Computed values

monoclinic SrMnAl11 [C2/m] | DFT (r2SCAN) | shortest Mn–Al distance: 2.61 angstrom | minimum Al–Al interatomic distance: 2.62 angstrom | shortest Sr–Al distance: 3.31 angstrom
monoclinic Cs2KBO3 [C2] | DFT (r2SCAN) | O 2p electron count per atom (filled states): 5.1 | centre of gravity of the occupied O 2p states with respect to the top of the valence band: -2.04 eV
orthorhombic BaCeCuTe3 [Cmcm] | r2SCAN+rVV10 | average atomic basin volume of barium from Bader analysis: 28.6 Å^3 | average atomic basin volume of cerium from Bader analysis: 22.0 Å^3 | average atomic basin volume of copper from Bader analysis: 16.9 Å^3 | average atomic basin volume of tellurium from Bader analysis: 42.7 Å^3
triclinic CaZrGeO5 [P-1] | r2SCAN shifted to the HSE06 gap | direct optical absorption onset E_onset at 1 μm⁻¹: 5.89 eV | calculated blueshift of the absorption onset from the bandgap: 0.22 eV | direct optical absorption onset E_onset at 10 μm⁻¹: 6.54 eV | α at 589 nm (direct transitions only): 0.00 per μm | ideal solar cell efficiency for a 0.5 μm thick absorber with direct absorption only: 0.0 %
Ca5Ag3 [P63/mcm] | DFT (r2SCAN) | ratio of absorption cross-section to particle volume for a small sphere suspended in water at wavelengths of 400 to 700 nm: 58 μm²/μm³ | ratio of absorption cross-section to particle volume for a small sphere suspended in water at wavelengths of 700 to 1350 nm: 3.7 μm²/μm³
tetragonal YOsPO [P4/nmm] | DFT (r2SCAN) | unscreened Drude ħω_p: 3.19 eV | smallest eigenvalue of the unscreened plasma frequency tensor: 0.43 eV | lowest bulk plasmon energy: 17.86 eV | opaque-surface solar absorptance α_sol: 62 % | visible light transmittance of a 10 nm film: 30 % | width of the photon-energy range with hyperbolic dispersion: 0.49 eV
orthorhombic Tl2HfSnS5 [Cmc21] | r2SCAN+rVV10 | Tl 6s electron count per atom (filled states): 1.9 | centre of gravity of the occupied Tl 6s states with respect to the top of the valence band: -4.09 eV | Tl 6p electron count per atom (filled states): 1.0 | Hf 5d electron count per atom (filled states): 2.6 | Sn 5s electron count per atom (filled states): 1.2 | centre of gravity of the occupied Sn 5s states with respect to the top of the valence band: -9.10 eV
rhombohedral RuRh2Pt [R-3m] | DFT (r2SCAN) | ε′(633 nm): -34 | imaginary part of the dielectric constant at a wavelength of 633 nm: 33
EuMn7O12 [Im-3] | r2SCAN+U | plasma frequency: 2.19 eV | √⟨v_F²⟩: 1.86 ×10⁵ m/s | interconnect figure of merit ρλ: 32.0 ×10⁻¹⁶ Ω m² | spin polarisation of the current: 100 %
pyrite-type osmium ditelluride | DFT (r2SCAN) | shortest Os–Te distance: 2.67 angstrom
ZrFe6Sn6 [P6/mmm] | DFT (r2SCAN) | electronic density of states N(E_F) with SO coupling: 0.23 per eV per atom
cubic LaPd4Si12 [Im-3] | DFT (r2SCAN) | ε′(633 nm): 2.1 | imaginary part of the dielectric constant at a wavelength of 633 nm: 21
BaRhPtSn2 [P4/nmm] | DFT (r2SCAN) | mean atomic volume: 23.7 Å^3/atom
monoclinic CsLaPdO3 [C2/m] | DFT (r2SCAN) | calculated band gap: 0.64 eV
tetragonal SrMgAlSn2 [I-4m2] | DFT (r2SCAN) | V_zz(Sn): -16.3 ×10²¹ V/m² | electric field gradient asymmetry η at the tin nucleus: 0.76
Sr2(NO3)(OH)3 [P-62m] | DFT (r2SCAN) | CBM effective mass: 3.10 m₀